* orthorhombic Ho2YbSe4 (space group Pnma, no. 62): r2SCAN+rVV10 DOS at the Fermi level 0.36 per eV per atom